r²SCAN ΔSCF on HSE06 geometries predicts that a Si atom (bonded to 1 H at 1.49 Å and 3 O at 1.62 to 1.64 Å; bonded to the added H; 1.5 Å into the amorphous HfO2 from the SiO2/HfO2 interface nearest the channel's upper face) at an O vacancy with added H (charge +1; at the SiO2/HfO2 interface nearest the channel's upper face) in a stack of La-doped HfO$_2$/SiO$_2$ gate stack on Si(001) (remark: atoms' shifts narrowly missed their lab check; one small model of the interface; includes a wider rearrangement of the stack; atoms move off their sites; a final state kept from drawing electrons into an empty level; the frozen core made Si's shifts 12% too large in test molecules) has a core-level Si 2p binding-energy shift (relative to the same atom without the defect) of -0.10 eV. HSE06 ΔSCF predicts that a Si atom (bonded to 3 O at 1.66 to 1.71 Å and 1 Si at 2.48 Å; 1.3 Å from the defect's centre; 5.4 Å into the amorphous SiO2 from the interface) at an O vacancy (charge 0; 5.4 Å into the amorphous SiO2 from the interface) in a stack of SiO2 on 4H-SiC(1-100) (remark: atoms' shifts narrowly missed their lab check; one small model of the interface; the frozen core made Si's shifts 12% too large in test molecules) has a core-level Si 2p binding-energy shift (relative to the same atom without the defect) of -0.74 eV. HSE06 ΔSCF gives a Si atom (bonded to 1 F at 1.58 Å, 2 O at 1.64 to 1.66 Å and 1 N at 1.76 Å; bonded to the added F; 2.5 Å into the amorphous Si4O5N2 from the interface) at an O vacancy with added 2 F (charge 0; 1.5 Å into the amorphous Si4O5N2 from the interface) in a stack of Si$_4$O$_5$N$_2$ on (001) silicon (remark: atoms' shifts narrowly missed their lab check; one small model of the interface; the frozen core made Si's shifts 12% too large in test molecules; includes this model's interface dipole) a core-level Si 2p binding-energy shift (relative to the mean line inside the Si without the defect) of 4.35 eV. HSE06 ΔSCF gives a Si atom (bonded to 1 P at 2.33 Å, 2 Si at 2.37 to 2.39 Å and 1 Ge at 2.41 Å; bonded to the added P; 4.5 Å into the Si0.75Ge0.25 from the Si0.75Ge0.25/SiO2 interface at the channel's upper face) at P on Si's site with added H (charge 0; 1.9 Å into the Si0.75Ge0.25 from the Si0.75Ge0.25/SiO2 interface at the channel's upper face) in a stack of HfO$_2$/SiO$_2$ on strained Si$_{0.75}$Ge$_{0.25}$(001) with the in-plane lattice constant of Si (remark: atoms' shifts narrowly missed their lab check; one small model of the interface; the alloy is an ordered stand-in; the frozen core made Si's shifts 12% too large in test molecules) a core-level Si 2p binding-energy shift (relative to the mean line inside the Si0.75Ge0.25 without the defect) of 0.70 eV.